Q: What does PBEsol give for ferroelectric orthorhombic hafnium dioxide (100) (10.5 Å film)?
A: The electron affinity is 3.03 eV.
Measurements on HfO2 (phase not stated) find an electron affinity of 2.5 eV.

Task: estimate the PBEsol result for tungsten mononitride (10-10) (space group P6_3mc) (10.1 Å film) (remark: doubtful: it includes the strain energy of another functional's geometry).
Answer: surface energy 1.47 J/m²

Q: What does PBE give for pyrite-type palladium diarsenide (001) (6.1 Å film)?
A: The ionization energy is 4.84 eV.

Q: What does PBEsol+D3(BJ) give for neutral antisite selenium on the tellurium sublattice (site 4 of 5) in Sb6SeTe8 (space group Cm) (30-atom cell, from the pure elements) (remark: doubtful: it includes the strain energy of another functional's geometry)?
A: The formation energy is -0.04 eV.